DFT results

We ran TM on Br5 Cd1 Cl1 Ir1 Rb1 in P1, no. 1 and found that its energy of mixing from RbCdIrCl6 and RbCdIrBr6 in the P312 structure is -1.113 meV/atom.
We ran LAK on Br4 Cd1 Cl2 Ir1 Rb1 in C2, no. 5 (remark: doubtful: it includes the strain energy of another functional's geometry) and found that its energy of mixing from RbCdIrCl6 and RbCdIrBr6 in the P312 structure is -2.471 meV/atom.